First-principles data

r²SCAN+rVV10 gives orthorhombic Rb2AgMgCl5 (space group Cmc21) a nearest-neighbour Ag–Cl distance of 2.43 Å, a nearest-neighbour Mg–Cl distance of 2.44 Å and a nearest-neighbour Rb–Cl distance of 3.16 Å.